Simulation summary

| formula | case | method | remark | result |
|---|---|---|---|---|
| non-crystalline Al₂O₃ carrying 7.2 OH per nm² of surface | surface Al atom (bonded to 5 O, and to O of the adsorbate; 1.9 Å below the adsorbate-free surface's top heavy atom) beside intact adsorbed SiPh(OMe)3, coverage 0.45 per nm² | PBEsol ΔSCF on r2SCAN+rVV10 geometries | its lab check passed, but had no case like this; one small patch, and a learned potential made the glass; the surface is metastable, as it has a lower form; its calibration, in a metal, may not carry over | Al 2p3/2 core ionization energy (relative to the vacuum level of the surface with no adsorbate, calibrated using one experimental peak) 79.68 eV |
| clean (101̄0) surface of AlN | surface Al atom (bonded to 3 N, and to N of the adsorbate; 0.1 Å above the adsorbate-free surface's top heavy atom; Al-N 1.87 to 1.89 Å, Al-adsorbate N 1.87 Å; one of 2 alike) beside reacted Sn(NMe2)4 (split into C4H12N2Sn (on Al and N), C2H6N (on Al and N) and C2H6N (on Al)), coverage 0.59 per nm² | r2SCAN ΔSCF on r2SCAN+rVV10 geometries | its lab check passed, but had no case like this; its calibration, in a metal, may not carry over; other products may be lower | Al 2p3/2 core ionization energy (relative to the vacuum level of the surface with no adsorbate, calibrated using one experimental peak) 77.74 eV |
| clean (111) surface of aluminum | surface Al atom (bonded to 7 Al, and to C of the adsorbate; 0.2 Å above the adsorbate-free surface's top heavy atom) beside the adsorbed product of the step OMe* → H2C=O* + H* (earlier: OMe is adsorbed alone), coverage 0.91 per nm² | PBEsol ΔSCF on r2SCAN+rVV10 geometries | its lab check passed, but had no case like this; the product may have lower forms | BE(Al 2p3/2) relative to the Fermi edge with single-line experimental calibration 72.70 eV; Al 2p3/2 BE shift from the substrate signal 0.06 eV |